Calculated properties

lanthanum-doped Hf0.5Zr0.5O2 in the polar Pca2_1 phase, La on 6.25% of cation sites with compensating V_O on 1.56% of O sites ((001) film, biaxial strain ε = +3%, one quasi-random cation arrangement in a Hf15Zr15La2O63 cell) was studied in r2SCAN+rVV10, where its average QTAIM atomic charge of La equals 2.15 e, its average QTAIM atomic charge of Hf equals 2.73 e, its average QTAIM atomic charge of Zr equals 2.68 e and its average QTAIM atomic charge of O equals -1.36 e.
Within r2SCAN + Boltzmann transport with a constant mean free path, Ni5Ge3 (C2/c) (r2SCAN structure, axes c < b < a) (remark: this method missed its lab check; the bands' parts of the mean Hall coefficient nearly cancel, so unequal scattering could change even its sign) is found to have a Hall carrier density at 295 K from the absolute value of the average Hall coefficient of 12.8 ×10²² cm⁻³ and a 295 K Hall mobility per nm of MFP of 0.352 cm2/V·s.